Calculated properties

* HCN adsorbed on α-cristobalite SiO2(101) with 4.9 single silanols per nm², coverage 0.61 per nm², intact: r2SCAN+rVV10 slab deformation energy 0.17 eV, adsorbate deformation energy 0.00 eV, interaction energy of the strained adsorbate and surface in the distortion/interaction analysis -0.76 eV, dispersion component of the adsorption energy from the nonlocal correlation functional -0.10 eV, ΔZPE_ads 0.04 eV, top harmonic vibrational wavenumber of the adsorbate 3283 1/cm
* ZnMe2 adsorbed on bare Ru(0001), molecular adsorption, coverage 0.99 nm⁻²: r2SCAN+rVV10 (remark: at best metastable, as a reacted form is lower in r2SCAN+rVV10) slab deformation energy 0.13 eV, adsorbate deformation energy 0.46 eV, interaction energy of the strained adsorbate and surface in the distortion/interaction analysis -2.07 eV, dispersion component of the adsorption energy from the nonlocal correlation functional -0.49 eV
* Ta(NMe2)5 adsorbed on chlorinated rutile TiO2(110), with 2.6 terminal Cl and 2.6 bridging Cl per nm², molecular adsorption, coverage 0.87 nm⁻²: r2SCAN+rVV10 (remark: the gap nearly closes, so it's sensitive to the cell and method) slab deformation energy 0.47 eV, adsorbate deformation energy 0.45 eV, interaction energy of the strained adsorbate and surface in the distortion/interaction analysis -2.28 eV, dispersion component of the adsorption energy from the nonlocal correlation functional -0.91 eV
* AlMe2Cl adsorbed on Si(100)-(2×1), with one Br on each dimer atom, coverage 0.85 per nm², intact: r2SCAN+rVV10 (remark: at best metastable, as a reacted form is lower in r2SCAN+rVV10) slab deformation energy 0.02 eV, adsorbate deformation energy 0.03 eV, interaction energy of the strained adsorbate and surface in the distortion/interaction analysis -0.50 eV, dispersion component of the adsorption energy from the nonlocal correlation functional -0.26 eV
* SO2 adsorbed on β-Si3N4(0001) with 6.0 NH2 and 6.0 NH per nm², coverage 0.67 per nm², intact: r2SCAN+rVV10 slab deformation energy 0.23 eV, adsorbate deformation energy 0.04 eV, interaction energy of the strained adsorbate and surface in the distortion/interaction analysis -0.95 eV, dispersion component of the adsorption energy from the nonlocal correlation functional -0.16 eV, ΔZPE_ads 0.04 eV, top harmonic vibrational wavenumber of the adsorbate 1278 1/cm
* N<sub>2</sub>H<sub>4</sub> adsorbed on H-terminated Ge(100)-(2×1) with one H per dimer atom, molecular adsorption, coverage 0.78 nm⁻²: r2SCAN+rVV10 slab deformation energy 0.01 eV, adsorbate deformation energy -0.01 eV, interaction energy of the strained adsorbate and surface in the distortion/interaction analysis -0.33 eV, dispersion component of the adsorption energy from the nonlocal correlation functional -0.17 eV, ΔZPE_ads 0.03 eV, top harmonic vibrational wavenumber of the adsorbate 3530 1/cm
* RuO<sub>4</sub> on clean InP(110), molecular adsorption, coverage 0.68 nm⁻²: r2SCAN+rVV10 (remark: partly dissociated, with a bond stretched by over 18%; at best metastable, as a reacted form is lower in r2SCAN+rVV10) slab deformation energy 0.74 eV, adsorbate deformation energy 8.33 eV, interaction energy of the strained adsorbate and surface in the distortion/interaction analysis -11.78 eV, dispersion component of the adsorption energy from the nonlocal correlation functional -0.34 eV, ΔZPE_ads 0.01 eV, top harmonic vibrational wavenumber of the adsorbate 896 1/cm
* EtSH adsorbed on bare wurtzite ZnO(10-10), molecular adsorption, coverage 0.75 nm⁻²: r2SCAN+rVV10 (remark: at best metastable, as a reacted form is lower in r2SCAN+rVV10) slab deformation energy 0.23 eV, adsorbate deformation energy 0.04 eV, interaction energy of the strained adsorbate and surface in the distortion/interaction analysis -1.52 eV, dispersion component of the adsorption energy from the nonlocal correlation functional -0.30 eV
* Ti(NMe2)4 adsorbed on 4H-SiC(0001), with one OH on each top Si atom, molecular adsorption, coverage 1.02 nm⁻²: r2SCAN+rVV10 (remark: an idealized termination) slab deformation energy 0.04 eV, adsorbate deformation energy 0.12 eV, interaction energy of the strained adsorbate and surface in the distortion/interaction analysis -0.86 eV, dispersion component of the adsorption energy from the nonlocal correlation functional -0.62 eV
* HNEt2 adsorbed on bare cubic TaN(100), distorted, molecular adsorption, coverage 0.65 nm⁻²: r2SCAN+rVV10 (remark: the thin slab distorts; the surface is metastable, as it has a lower form) slab deformation energy 0.14 eV, adsorbate deformation energy 0.16 eV, interaction energy of the strained adsorbate and surface in the distortion/interaction analysis -1.90 eV, dispersion component of the adsorption energy from the nonlocal correlation functional -0.51 eV
* HCOOH on an a-Al<sub>2</sub>O<sub>3</sub> slab with a surface density of 7.2 F per nm², molecular adsorption, coverage 0.90 nm⁻²: r2SCAN+rVV10 (remark: one small patch, and a learned potential made the glass; the surface is metastable, as it has a lower form) slab deformation energy 0.58 eV, adsorbate deformation energy 0.28 eV, interaction energy of the strained adsorbate and surface in the distortion/interaction analysis -2.62 eV, dispersion component of the adsorption energy from the nonlocal correlation functional -0.16 eV, ΔZPE_ads 0.06 eV, top harmonic vibrational wavenumber of the adsorbate 3180 1/cm
* HBr/h-BN (freestanding monolayer), molecular adsorption, coverage 0.74 nm⁻²: r2SCAN+rVV10 slab deformation energy 0.01 eV, adsorbate deformation energy 0.00 eV, interaction energy of the strained adsorbate and surface in the distortion/interaction analysis -0.21 eV, dispersion component of the adsorption energy from the nonlocal correlation functional -0.09 eV, ΔZPE_ads 0.03 eV, top harmonic vibrational wavenumber of the adsorbate 2434 1/cm